{"formula": "pristine Cu(111)", "case": "surface Cu atom (bonded to 9 Cu, and to Al of the adsorbate; level with the adsorbate-free surface's top heavy atom; one of 2 alike) beside intact adsorbed AlMe2(OiPr), adsorbed at a surface density of 0.67 × 10¹⁴ per cm²", "xc": "r²SCAN+rVV10", "shortest Cu–Cu bond length [Å]": 2.48, "maximum Cu–Cu bond length [Å]": 2.57, "Cu(surface)-Al(adsorbate) bond distance [Å]": 2.68}
{"formula": "Ta", "sg": "Im-3m", "case": "randomly distributed Hf_Ta substitutional defects, 3.0 defects per 100 lattice sites", "xc": "DFT (PBEsol)", "shortest Hf–Hf distance [Å]": 2.93, "minimum Hf–Ta nearest-neighbor distance [Å]": 2.86, "shortest Ta–Ta distance [Å]": 2.75}
{"formula": "N at the Σ3 (111)[1-10] symmetric tilt grain boundary in bcc W", "case": "interstitial, 1.44 solute atoms per nm²", "xc": "r2SCAN meta-GGA", "closest N-W approach [Å]": 2.13, "Bader charge on the nitrogen solute [e]": -1.59, "increase in normal expansion over the pure, solute-free grain boundary [Å]": 0.01}
{"formula": "cleavage of the Ge–Si bond by aqueous HF2⁻ in the GeH2(SiH3)-SiH3 cluster model of SiGe", "case": "4 additional explicit water molecules, 1 M etchant, direct pathway without adduct formation", "xc": "LC-ωPBE-D3(BJ)/SMD//B3LYP-D4", "remark": "this method missed its lab check", "complexation free energy at 25 °C (reactant complex minus separated reactants) [kJ/mol]": 26.3, "G(TS) − G(separated reactants) at 25 °C for forming Ge-F, breaking Ge-Si and transferring H [kJ/mol]": 166.6, "relative free energy of the product complex (PC) at 25 °C, with the sum of the isolated reactants set to zero [kJ/mol]": 22.2}
{"formula": "alpha-Al2O3", "sg": "R-3c", "case": "V(Al)-Hf(Al) associate, charge -1, spin 1/2, about C1 symmetry, nucleus: O with 4 Al at 1.86 to 2.02 Å, 2.5 Å from the atom with the most spin", "xc": "HSE06 hybrid DFT", "isotropic ¹⁷O hyperfine constant A_iso [MHz]": -15.9, "A_dip(¹⁷O) (A∥ = A_iso + 2A_dip) [MHz]": -18.0, "N↑ − N↓ in the atom's Voronoi cell [electrons]": 0.101, "atomic s spin population ρs (PAW sphere) [electrons]": 0.003, "p contribution to the site's PAW-sphere spin magnetisation [electrons]": 0.090}
{"formula": "an O vacancy near the interface of SiO2 on relaxed Si0.25Ge0.75(001)", "case": "1.4 Å into the amorphous SiO2 from interface 1, total charge 0, reaction: Si-Si + H2 → Si-H + H-Si", "xc": "HISS + transition-state theory with a kT/h prefactor", "remark": "one path at one site in one model; the reactants have a lower arrangement; not checked against measurements", "log10 of the ZPE-corrected forward rate constant in s⁻¹ at 125 °C": -22.8, "log10 of the ZPE-corrected forward rate constant in s⁻¹ at 400 °C": -8.0}
{"formula": "perovskite-phase SrHfO3 with C occupying 1 of the Hf sites in 8 formula units", "case": "zero stress, P1, pseudocubic a ≤ b ≤ c", "xc": "r²SCAN+rVV10", "remark": "this method missed its lab check", "soft phonon frequency for polarization along a [cm^-1]": 249, "soft phonon frequency for polarization along b [cm^-1]": 231, "soft-mode frequency ωs in the c direction [cm^-1]": 202, "ratio of the soft-mode dielectric strength to the ionic permittivity along a": 0.17, "fractional soft-mode contribution to ε_ion along b": 0.14, "c-axis soft-mode contribution normalized to the c-axis ionic dielectric constant": 0.08}
{"formula": "gaseous AlMe2(NC4H8)", "case": "name: dimethyl(pyrrolidino)aluminium", "xc": "binary-encounter-Bethe (BEB) theory on Hartree-Fock orbitals with an ωB97M-V threshold", "remark": "not checked against measurements", "total cross section for ionization by electron impact at 10 eV [Å²]": 0.384, "total cross section for ionization by electron impact at 12 eV [Å²]": 0.943, "total cross section for ionization by electron impact at 15 eV [Å²]": 2.85, "total cross section for ionization by electron impact at 20 eV [Å²]": 7.60, "total cross section for ionization by electron impact at 30 eV [Å²]": 14.4, "total cross section for ionization by electron impact at 50 eV [Å²]": 20.0}